Computed values

crystal & case & method & remark & Arrhenius activation energy for molecular desorption (250 °C) [eV] & log10[k_des,mol (s⁻¹)] at 150 °C & log10[k_des,mol (s⁻¹)] at 250 °C & log10[k_des,mol (s⁻¹)] at 350 °C \\
\hline
methylated a-SiO2 representing SiOCH, with surface densities of 2.8 nm⁻² for Si-CH3 and 1.4 nm⁻² for OH & tetrakis(dimethylamido)hafnium adsorbed on a full inhibitor layer of butylphosphonic acid (bound by BuPO3H2 + OH* → PC4H10O3* + H2O; 0.7 per nm²), 1.45 nm² cell & transition-state theory on ωB97M-V//r2SCAN+rVV10 & not checked against measurements; one patch of a glass that a learned potential made; the slab may have a lower form; with estimated vibrations & 0.77 & 9.9 & 11.7 & 12.9 \\